{"compound": "orthorhombic YRuO3(001)", "space_group": "Pnma", "system": "5.1 Å film", "method": "DFT (PBEsol)", "net magnetic moment μ [μ_B/atom]": 0.6}
{"compound": "tetragonal Ca9In4", "space_group": "I4/m", "method": "DFT (LDA)", "remark": "doubtful: it includes the strain energy of another functional's geometry", "formation enthalpy [eV/atom]": -0.4}
{"compound": "tetragonal Zr6C2N(100)", "space_group": "P42/mnm", "system": "10.8 Å film", "method": "hybrid DFT (HSE06)", "theoretical energy gap [eV]": 0.0}
{"compound": "trigonal MgZn3S2Se2", "space_group": "P3m1", "system": "neutral interstitial Zn, 64-atom cell, from the pure elements", "method": "DFT (r2SCAN)", "formation enthalpy [eV]": 2.9}
{"compound": "trigonal Sc6Sn2O(0001)", "space_group": "P-3m1", "system": "20.4 Å film", "method": "HISS", "density of states within about 0.2 eV of the Fermi energy [states/eV per atom]": 0.743}
{"compound": "HfAuAl", "space_group": "P63/mmc", "system": "neutral Al vacancy, 36-atom cell, from the pure elements", "method": "DFT (PBEsol)", "remark": "doubtful: the cell's symmetry or starting geometry may have kept it from a lower structure", "formation enthalpy [eV]": 1.7}
{"compound": "tetragonal Sc2PSb", "space_group": "P4/mmm", "method": "hybrid DFT (HSE06)", "theoretical energy gap [eV]": 0.0}
{"compound": "monoclinic Sc2Cu5NiGe", "space_group": "Cm", "method": "DFT (PBEsol)", "formation enthalpy [eV/atom]": -0.3}
{"compound": "tetragonal Sc3RhAu2(110)", "space_group": "P4/mmm", "system": "9.3 Å film", "method": "HSE12s+SOC", "remark": "doubtful", "density of states within about 0.2 eV of the Fermi energy [states/eV per atom]": 0.521}
{"compound": "monoclinic Cs2PbBr4", "space_group": "C2/m", "method": "DFT (PBEsol)", "polycrystalline shear modulus in the Voigt-Reuss-Hill approximation [GPa]": 8.07, "Young's modulus (Voigt–Reuss–Hill average) [GPa]": 20.68, "Poisson's ratio (Hill)": 0.281, "isotropic aggregate V_P [km/s]": 2.331, "isotropic aggregate V_S [km/s]": 1.286}
{"compound": "monoclinic Al2PAs", "space_group": "C2", "system": "neutral vacant Al site (next to 2 As and 2 P), 36-atom cell, from the pure elements", "method": "hybrid DFT (HSE06)", "remark": "doubtful: it includes the strain energy of another functional's geometry", "formation enthalpy [eV]": 4.5}
{"compound": "HfO2", "space_group": "Pca21", "system": "(110) surface, 3.6 Å film", "method": "DFT (PBEsol)", "electron affinity [eV]": 2.2, "experiment": "HfO2 (phase not stated): electron affinity = 2.7 eV"}
{"compound": "tetragonal NbAu4Ag(110)", "space_group": "P4/mmm", "system": "4.1 Å film", "method": "DFT (r2SCAN)", "remark": "doubtful", "WF [eV]": 4.7}
{"compound": "monoclinic Nb11Mo", "space_group": "C2/m", "system": "neutral vacant Nb site (site 4 of 5), 36-atom cell, Mo-rich", "method": "hybrid DFT (HSE06)", "remark": "doubtful: it includes the strain energy of another functional's geometry", "formation enthalpy [eV]": 3.4}
{"compound": "Ta2Ir2Au", "space_group": "P4/mbm", "system": "neutral Ir-on-Ta antisite, 30-atom cell", "method": "DFT (r2SCAN)", "density of states within about 0.4 eV of the Fermi energy [states/eV per atom]": 0.531}
{"compound": "monoclinic WMo3P6As2", "space_group": "Cm", "system": "substitutional Sn impurity at the P site (site 2 of 6), 1 in 18", "method": "DFT (r2SCAN)", "substitution energy [eV]": 2.3}